Calculated properties

At the r2SCAN+rVV10 level, MgCsTeF (P-42m) shows a magnetic moment of 0.00 Bohr magnetons per atom.
At the r²SCAN level, PbSiC2 (P3m1) shows an ε_static (point-charge screening) of 14.2.
At the r²SCAN level, CdCeF6 (R-3) shows a high-frequency dielectric constant ε_∞ (r2SCAN) of 2.28.
According to r²SCAN, Ca2ThMoO12P2 (I4_1/amd) has a magnetic moment of 0.00 Bohr magnetons per atom.
According to the study of adsorption in HSE06 (starting from r2SCAN+rVV10's structures), the (0 1 0) Al2In4S9 surface (Cmc2_1) has a HSE06 adsorption energy of O of 1.77 eV, a HSE06 adsorption energy of OH of 1.80 eV and a HSE06 adsorption energy difference E_ads(O) − E_ads(OH) of -0.03 eV.
At the r2SCAN+rVV10 level, AgHg2InS4 (Cm) shows a shear elastic modulus of 13 GPa and an elastic modulus of 36 GPa.
According to r²SCAN, the (20-21) hcp copper surface has a surface energy per unit area of 1.70 J m⁻². In the lab, Cu (phase not stated) shows a mean surface energy of 1.72 J/m² (at the melting point).
According to derived from HSE06, and from the study of self-trapping (r2SCAN+rVV10, with the carrier's self-interaction removed), with any spin-orbit correction, zinc hydroxyfluoride (Zn(OH)F) (Cmc2_1) has a calculated conduction band minimum relative to the small hole polaron level, with any spin-orbit correction to E_g of 2.98 eV.
At the r²SCAN level, the (110) surface of Cu5Zn8 (I-43m) (remark: on (110), O next to Cu and Zn, H to Zn) shows a dissociation barrier of adsorbed H2O (r2SCAN) of 1.01 eV, a r2SCAN H2O(g) dissociative chemisorption barrier of 0.61 eV and a transition-state (TS) energy for H2O splitting at the r2SCAN level of 0.61 eV.
According to r2SCAN+rVV10, Hg2Ba9Se9 (I4/mmm) has a volumetric mass density of 5.58 g cm⁻³, a formation energy ΔE_cp relative to the most competing phases of 37 meV atom⁻¹ and an energy of cohesion of 4.41 eV per atom.
At the HSE06 level, Bi2LiNaO6 (R3) shows a calculated smallest direct band-gap energy E_g,dir of 3.04 eV, a calculated band gap with SOC of 2.94 eV, a volumetric mass density of 6.45 g cm⁻³ and a formation energy ΔE_cp relative to the most competing phases of 37 meV atom⁻¹.
At the r²SCAN level, Ir3Pt19Cu2Si12 (P-42m) shows an average volume per atom of 15.2 Å³/atom.
According to r²SCAN, AlY3C3 (Pnma) has an average volume per atom of 15.7 Å³/atom.
According to PBEsol, YSmGe2 (Pmn2_1) has an average energy of a set of vacancies of 2.10 eV.
At the r2SCAN+U level, AlNiBO4 (Pnma) shows a formation energy per atom of -2.55 eV per atom.
According to r²SCAN, Mg8B12O25Te (P-43m) has a shear elastic modulus of 79 GPa and an elastic modulus of 207 GPa.
According to r²SCAN, the (11-20) Al2Ni3Si2 surface (R-3m) (spin-paired calculation) has a WF of 4.82 eV.
At the r²SCAN level, baddeleyite-type hafnium oxide shows a formation energy per atom of -3.80 eV per atom. In experiments on it, the formation enthalpy is -1144.7 kJ/mol, or -3.9547 eV/atom (monoclinic, 298 K).
At the r²SCAN level, Zr2ScKO2N2 (R-3m) shows a magnetic moment of 0.00 Bohr magnetons per atom.
According to r²SCAN, the (0001) Ga3Nb2Zr3C surface (P6_3/mcm) has a surface energy per unit area of 2.19 J m⁻².
At the the study of adsorption in BEEF-vdW (on RPBE's structures) level, the (0 0 1) Bi2Rh surface (I4/mmm) (slab: large) shows a BEEF-vdW ensemble spread in ΔE_ads(OH) of 0.28 eV, a BEEF-vdW ensemble spread in ΔE_ads(OOH) of 0.40 eV and a spread of the binding energy difference between adsorbed OH and OOH across the BEEF-vdW ensemble of 0.19 eV.
According to r2SCAN+rVV10, Hg8Cd15SnSe8S16 (P1) has a compression modulus of 51 GPa.
According to r2SCAN+U, Ti6Fe6Zn11O32 (R-3m) has a shear elastic modulus of 66 GPa and an elastic modulus of 175 GPa.
At the r²SCAN level, the (0 0 1) InPdMo4N2 surface (P2/m) shows a surface energy per unit area of 0.89 J m⁻².
According to r²SCAN, W3C2 (P63/mmc) has a volumetric mass density of 16.37 g cm⁻³, a formation energy ΔE_cp relative to the most competing phases of 114 meV atom⁻¹, an energy of cohesion of 7.85 eV per atom and a Fermi-level density of states of 0.28 per eV per atom.
According to r²SCAN, Ni9Au2O13 (Cm) has a compression modulus of 114 GPa.
According to PBEsol, Ir4ScLiSi4 (P4/mmm) has a shear elastic modulus of 72 GPa and an elastic modulus of 190 GPa.
According to r²SCAN, the (0001) Co3Ge2 surface (R-3m) has a surface energy per unit area of 1.37 J m⁻².
At the r2SCAN+rVV10 level, mercury tungstate (HgWO4) (Pca2_1) shows a volumetric mass density of 9.10 g cm⁻³ and a formation energy ΔE_cp relative to the most competing phases of -37 meV atom⁻¹. In the lab, HgWO4 (monoclinic, C2/c) shows a density of 9.212 g/cm³.
According to HSE06, Mg3BaKAs3 (P4/nmm) has a calculated bandgap of 1.42 eV.
According to HSE06, TiMn2O5 (C2/c) has a magnetic moment of 0.00 Bohr magnetons per atom.
According to r²SCAN, PdHf8Ge4Te8 (P3m1) has an average volume per atom of 26.2 Å³/atom.